{"formula": "tetragonal Sr2MgGa3Al4", "sg": "P-4m2, no. 115", "xc": "DFT (r2SCAN)", "imaginary part of the dielectric constant due to interband transitions at 3 eV": 21, "imaginary part of the dielectric constant due to interband transitions at 5 eV": 4.5}
{"formula": "orthorhombic Zr3NiIr2Ga2Al", "sg": "Amm2, no. 38", "xc": "DFT (r2SCAN)", "imaginary part of the dielectric constant due to interband transitions at 0.5 eV": 48, "imaginary part of the dielectric constant due to interband transitions at 0.75 eV": 21, "imaginary part of the dielectric constant due to interband transitions at 1 eV": 25, "imaginary part of the dielectric constant due to interband transitions at 1.25 eV": 26, "imaginary part of the dielectric constant due to interband transitions at 1.5 eV": 34, "imaginary part of the dielectric constant due to interband transitions at 2 eV": 24}
{"formula": "Ca8Mg2Au", "sg": "C2/m", "xc": "DFT (r2SCAN)", "imaginary part of the dielectric constant due to interband transitions at 0.5 eV": 80, "imaginary part of the dielectric constant due to interband transitions at 0.75 eV": 36, "imaginary part of the dielectric constant due to interband transitions at 1 eV": 22, "imaginary part of the dielectric constant due to interband transitions at 1.25 eV": 14, "imaginary part of the dielectric constant due to interband transitions at 1.5 eV": 8.7, "imaginary part of the dielectric constant due to interband transitions at 2 eV": 5.6}
{"formula": "monoclinic ScPdP", "sg": "P21/m, no. 11", "xc": "DFT (r2SCAN)", "imaginary part of the dielectric constant due to interband transitions at 0.5 eV": 21, "imaginary part of the dielectric constant due to interband transitions at 0.75 eV": 17, "imaginary part of the dielectric constant due to interband transitions at 1 eV": 13, "imaginary part of the dielectric constant due to interband transitions at 1.25 eV": 15, "imaginary part of the dielectric constant due to interband transitions at 1.5 eV": 15, "imaginary part of the dielectric constant due to interband transitions at 2 eV": 18}
{"formula": "cubic SrCaZnSn", "sg": "F-43m, no. 216", "xc": "DFT (r2SCAN)", "imaginary part of the dielectric constant due to interband transitions at 3 eV": 8.5, "imaginary part of the dielectric constant due to interband transitions at 5 eV": 5.1}
{"formula": "monoclinic Rh2GeSi", "sg": "P21/m, no. 11", "xc": "DFT (r2SCAN)", "imaginary part of the dielectric constant due to interband transitions at 0.5 eV": 28, "imaginary part of the dielectric constant due to interband transitions at 0.75 eV": 10, "imaginary part of the dielectric constant due to interband transitions at 1 eV": 7.6, "imaginary part of the dielectric constant due to interband transitions at 1.25 eV": 8.7, "imaginary part of the dielectric constant due to interband transitions at 1.5 eV": 9.6, "imaginary part of the dielectric constant due to interband transitions at 2 eV": 16}
{"formula": "hexagonal NdPdP", "sg": "P63/mmc, no. 194", "xc": "DFT (r2SCAN)", "imaginary part of the dielectric constant due to interband transitions at 3 eV": 8.7, "imaginary part of the dielectric constant due to interband transitions at 5 eV": 8.3}
{"formula": "tetragonal Sc2MnSnC", "sg": "P4/mmm, no. 123", "xc": "DFT (r2SCAN)", "imaginary part of the dielectric constant due to interband transitions at 0.5 eV": 33, "imaginary part of the dielectric constant due to interband transitions at 0.75 eV": 33, "imaginary part of the dielectric constant due to interband transitions at 1 eV": 29, "imaginary part of the dielectric constant due to interband transitions at 1.25 eV": 29, "imaginary part of the dielectric constant due to interband transitions at 1.5 eV": 18, "imaginary part of the dielectric constant due to interband transitions at 2 eV": 13}
{"formula": "monoclinic Pd2Te3Se", "sg": "C2/m, no. 12", "xc": "r2SCAN+rVV10", "imaginary part of the dielectric constant due to interband transitions at 0.5 eV": 27, "imaginary part of the dielectric constant due to interband transitions at 0.75 eV": 29, "imaginary part of the dielectric constant due to interband transitions at 1 eV": 27, "imaginary part of the dielectric constant due to interband transitions at 1.25 eV": 28, "imaginary part of the dielectric constant due to interband transitions at 1.5 eV": 28, "imaginary part of the dielectric constant due to interband transitions at 2 eV": 24}
{"formula": "trigonal Sc3AsS2", "sg": "P-3m1, no. 164", "xc": "DFT (r2SCAN)", "imaginary part of the dielectric constant due to interband transitions at 3 eV": 5.3, "imaginary part of the dielectric constant due to interband transitions at 5 eV": 6.1}
{"formula": "BiMgTeO6", "sg": "P-31c", "xc": "DFT (r2SCAN)", "imaginary part of the dielectric constant due to interband transitions at 3 eV": 2.2, "imaginary part of the dielectric constant due to interband transitions at 5 eV": 0.97}
{"formula": "CsRbAlF6", "sg": "P3m1", "xc": "DFT (r2SCAN)", "imaginary part of the dielectric constant due to interband transitions at 3 eV": 0.00, "imaginary part of the dielectric constant due to interband transitions at 5 eV": 0.00}